Calculated properties

Crystal  Theory  Remark  Bond dissociation energy (BDE) at 0 K [eV]
dissociation of Si(O)H₂ into Si(O)H and H in the gas phase  CCSD(T)//ωB97X-D3(BJ)  not checked against measurements  3.52